1. Sr<sub>2</sub>Zn<sub>3</sub>Al<sub>5</sub> (P-4m2): r2SCAN meta-GGA (remark: doubtful) density of states within about 0.2 eV of the Fermi level 0.297 states/eV per atom
2. sodium tribromide (P-1): r²SCAN+SOC (remark: doubtful) hole mass (harmonic mean over directions) 2.357 m_e
3. Ba2BiSbO5 (P21): r²SCAN+D4 calculated band gap 2.25 eV
4. AlB2-type manganese diboride, strained +1.12% in shear between [0001] and [11-20]: r2SCAN meta-GGA magnetic moment 0.00 μB/atom [experimental value: unstrained MnB2 (AlB2 type, P6/mmm): saturation moment per atom 0.0633 μB]